First-principles data

compound & symmetry & method & modulus of elasticity in shear [GPa] & modulus of elasticity [GPa] \\
\hline
intermetallic ScHf$_{3}$Al$_{8}$ & #160 & DFT (r2SCAN) & 101 & 237 \\
AsGeNb & #129 & DFT (r2SCAN) & 92 & 229 \\